Simulation summary

rhombohedral MgHg<sub>3</sub>S<sub>2</sub>Se<sub>2</sub> (#160) was studied in HSE06 hybrid DFT, where its mean atomic volume equals 26.9 Å^3/atom.
C14H14N4O6 (P-1) (at 3 GPa) was studied in HSE06+D3(BJ), where its calculated VBM–CBM gap equals 3.46 eV.
Within HSE06 hybrid DFT, scheelite strontium tungstate (#88) is found to have a calculated VBM–CBM gap of 6.09 eV.
Within MACE-MPA-0+D3(BJ) (machine-learned potential), orthorhombic InGaS<sub>2</sub>Se (#36) is found to have a B<sub>0</sub> of 41 GPa.
hexagonal Ti<sub>2</sub>Co<sub>3</sub>Ge (#194) was studied in HSE06 hybrid DFT (remark: doubtful: it includes the strain energy of another functional's geometry), where its E<sub>form</sub> equals -0.12 eV per atom.
orthorhombic TiTaNb<sub>3</sub> (#42) (cell parameters taken from TiTaW<sub>3</sub>) was studied in DFT-LDA, where its DOS within ~0.2 eV of E<sub>F</sub> equals 1.498 states/eV per atom.
Within HSE06 hybrid DFT, monoclinic Ca<sub>4</sub>SbBr<sub>5</sub> (#12) (+3% [010] uniaxial strain) is found to have an a of 18.63 Å, a lattice parameter b of 4.509 Å, a length of lattice vector c of 8.548 Å, a volumetric mass density of 3.261 g/cm^3, a mean nearest-neighbour distance of 2.978 Å and a distance from bromine to the closest atom in its first coordination shell of 2.933 Å.
orthorhombic ScTaC<sub>2</sub> (#59) (-1% [100] uniaxial strain) was studied in r2SCAN meta-GGA, where its DOS within ~0.2 eV of E<sub>F</sub> equals 0.117 states/eV per atom, its strain energy equals 1.718 meV/atom and its uniaxial stress σ (positive in tension) equals -4.636 GPa.
Within PET-OMat-S (machine-learned potential), ZrTa2Mo2C5 (C2/m) is found to have an E<sub>form</sub> of -0.43 eV per atom.
monoclinic Hf<sub>3</sub>Mn<sub>2</sub>Co<sub>2</sub> (#12) was studied in r2SCAN meta-GGA, where its DOS within ~0.2 eV of E<sub>F</sub> equals 0.689 states/eV per atom, its near-E<sub>F</sub> spin polarization equals -5.17 % and its largest local magnetic moment (spin contribution) equals 3.682 μ_B.
triclinic RbCrSnSe<sub>4</sub> (#1) (P1 ordered phase, 67% dissimilar pairs) was studied in r2SCAN meta-GGA, where its magnetic moment equals 0.43 μB per atom.
Within r2SCAN meta-GGA, rhombohedral Fe<sub>2</sub>Co<sub>2</sub>Al (#166) is found to have a magnetic moment of 1.70 μB per atom.
Within HSE06 hybrid DFT, rhombohedral BaAu<sub>2</sub>Si (#160) is found to have an E<sub>form</sub> of -0.37 eV per atom.
Within TASK, rhombohedral Sn<sub>4</sub>S<sub>6</sub>SeTe (#160) is found to have an average electron effective mass of 0.42 m₀.
hexagonal niobium monosulfide (#187) (+1.5% [1-100] uniaxial strain) was studied in PBEsol+DMFT, where its maximum long-time d-shell magnetic moment in the paramagnetic phase equals 0.121 μ_B, its max. d-shell μ<sub>inst</sub> equals 1.719 μ_B and its ratio of the quasiparticle effective mass to the band mass equals 1.123.
Within HSE06+D3, orthorhombic AgNCO (#63) (under 8 GPa) is found to have a mean atomic volume of 12.4 Å^3/atom.